Simulation summary

Ba2TlIO6 (R-3) by MS-PBEl -> theoretical smallest direct gap 2.740 eV
K3ScCl6 (R-3), +2.4% strain along [0001], no Poisson relaxation by hybrid DFT (HSE06) -> theoretical smallest direct gap 5.858 eV, strain energy 1.272 meV/atom, σ_uniaxial (tensile > 0) 0.540 GPa
MgSbSe2I (C2/m), ε_[100] = +0.8%, uniaxial by hybrid DFT (HSE06) -> theoretical smallest direct gap 1.934 eV
Rb3KS2 (P-4m2) by PBE0-1/3 -> theoretical smallest direct gap 4.266 eV